formula  symmetry  system  theory  result
SrO  P63/mmc  (10-11) surface  r²SCAN  adsorption energy of intact CH4 (r²SCAN) -0.19 eV
Ba2O13Sr3V3  P-3  -  r2SCAN+U  modulus of rigidity 34 GPa; Young's modulus E 88 GPa